{"compound": "AgCuAl₃", "space_group": "P3m1", "system": "-0.8% biaxial strain in the (0001) plane", "method": "DFT-PBEsol", "a-axis length [Å]": 4.196, "unit cell dimension c [Å]": 15.60, "ρ_calc [g/cm3]": 5.287, "mean distance to the closest neighbouring atom [Å]": 2.504, "min. Al–1NN distance [Å]": 2.438, "longest Al bond length in the first coordination shell [Å]": 3.216}
{"compound": "magnesium metatitanate", "space_group": "C2/m", "system": "+4.5% biaxial strain in the (001) plane", "measured": "unstrained MgTiO3 (R-3): density 3.85 g/cm³", "method": "DFT-PBEsol", "a-axis length [Å]": 11.67, "b-axis lattice constant [Å]": 3.069, "unit cell dimension c [Å]": 6.366, "ρ_calc [g/cm3]": 3.653, "mean distance to the closest neighbouring atom [Å]": 1.910, "min. O–1NN distance [Å]": 1.774}
{"compound": "TbFe3Ge9", "space_group": "R32", "method": "DFT-PBE", "a-axis length [Å]": 7.421, "unit cell dimension c [Å]": 27.31}
{"compound": "PbSnO₂", "space_group": "P4/nmm", "system": "-1.6% biaxial strain in the (001) plane", "method": "PBE+D3(BJ)", "a-axis length [Å]": 3.869, "unit cell dimension c [Å]": 10.01, "ρ_calc [g/cm3]": 7.937, "mean distance to the closest neighbouring atom [Å]": 2.278, "min. Pb–1NN distance [Å]": 2.303, "longest Pb bond length in the first coordination shell [Å]": 2.303}
{"compound": "Li₂H₂SbCl", "space_group": "Pm", "method": "DFT-PBE", "a-axis length [Å]": 4.758, "b-axis lattice constant [Å]": 4.029, "unit cell dimension c [Å]": 5.969, "ρ_calc [g/cm3]": 2.513, "mean distance to the closest neighbouring atom [Å]": 2.040, "conventional unit cell angle β [°]": 91.31}
{"compound": "TaNb₂N₃", "space_group": "Amm2", "system": "-2% uniaxial strain along [100]", "method": "DFT-PBE", "a-axis length [Å]": 5.475, "b-axis lattice constant [Å]": 2.991, "unit cell dimension c [Å]": 15.55, "ρ_calc [g/cm3]": 10.67, "mean distance to the closest neighbouring atom [Å]": 2.198, "min. N–1NN distance [Å]": 2.190}
{"compound": "Na4Cu3FeF12", "space_group": "Amm2", "method": "PBE+U", "a-axis length [Å]": 3.983, "b-axis lattice constant [Å]": 8.240, "unit cell dimension c [Å]": 16.41}
{"compound": "GeSiN₂O", "space_group": "Cm", "system": "+2.4% uniaxial strain along [001]", "method": "DFT-PBEsol", "a-axis length [Å]": 5.626, "b-axis lattice constant [Å]": 9.077, "unit cell dimension c [Å]": 5.114, "ρ_calc [g/cm3]": 3.681, "mean distance to the closest neighbouring atom [Å]": 1.715, "min. Si–1NN distance [Å]": 1.638}